First-principles data

We ran LDA on the (110) surface of LaYAl2 [P4/mmm] (15.5 Å film) and found that its work function φ is 3.27 eV. When InAuZrTe3 (010) [Cmcm, No. 63] (7.5 Å film) is calculated with PBEsol, the work function φ is 4.05 eV. We ran HSE06 on Rh3Ni (110) [Pmmm, No. 47] (4.3 Å film) (remark: doubtful) and found that its work function φ is 4.92 eV. When Cu2GeSe2Te (010) [Imm2, No. 44] (11.9 Å film) is calculated with PBEsol, the work function φ is 4.48 eV. When the (010) surface of Ti2V2C3 [C2/m] (4.5 Å film) is calculated with PBEsol, the work function φ is 3.59 eV. We ran PBEsol+SOC on TbNi2P2 (100) [I4/mmm, No. 139] (5.7 Å film) and found that its work function φ is 3.97 eV. When Ru2CuAl3 (100) [P4/nmm, No. 129] (8.5 Å film) is calculated with HSE12s, the work function φ is 4.89 eV. We ran PBEsol on Hf2NiC (001) [Cmcm, No. 63] (8.4 Å film) and found that its work function φ is 3.72 eV.